DFT results

Formula  Space group  Case  Functional  Remark  Substitution energy E_sub [eV]
HfZrO4  P21, no. 4  Sc replacing Zr, 1 out of 4  PBEsol  doubtful: it includes the strain energy of another functional's geometry  2.5
Li2TaNbO6  R3, no. 146  Mo replacing Ta, 1 out of 4  PBE  doubtful: it includes the strain energy of another functional's geometry  3.8